First-principles data

## amorphous InGaZnO4 of low density (5.53 g/cm³), O vacancy (charge +1; the missing O was bonded to 2 In and 2 Ga; nearest metals Ga at 1.9 Å, In at 2.1 Å, Ga at 2.5 Å, In at 2.6 Å and Ga at 3.4 Å)
HSE06 on r2SCAN geometries results
remark: not checked against measurements; a learned potential made the glass; this form is never the stable one in HSE06
second-moment width √M2 of the full In, Ga and H ESR hyperfine envelope: 123.5 mT
residual In, Ga and H hyperfine-induced ESR width without the dominant nucleus (SD of the full spectrum about its centre): 62.0 mT
spin PR (fraction of the ~170-atom supercell): 0.042